Calculated properties

Calculations on Mo4SnSTe9 in Cm, monoclinic with r2SCAN+rVV10 yield a formation energy of -0.27 eV per atom.